DFT results

Formula	Symmetry	Case	Theory	Remark	⁹¹Zr isotropic hyperfine coupling constant [MHz]
monoclinic ZrO₂	-	N–N defect pair (N_O–N_O), charge +2, spin 1, on the O site with 3 Zr at a mean 2.09 Å and the O site with 3 Zr at a mean 2.09 Å, about C1 symmetry, nucleus: Zr with 6 O at 2.07 to 2.26 Å and 1 N at 2.28 Å, 2.28 Å from the atom with the most spin	DD-PBE0 on HSE06 geometries	the ground state is unsure; the isotropic part is numerically unsure by about 3 MHz; the isotropic part lacks core polarization	-20.7
ordered Hf₀.₅Zr₀.₅O₂	Pc, No. 7	Sc–Ga defect pair (Sc_Hf–Ga_Hf), polar orthorhombic phase, Hf and Zr in alternate (001) planes, charge -1, spin 1/2, about C1 symmetry, nucleus: Zr with 7 O at 2.02 to 2.34 Å, 2.34 Å from the atom with the most spin	HSE	this charge is never the stable one; the isotropic part is numerically unsure by about 3 MHz; the isotropic part lacks core polarization	6.57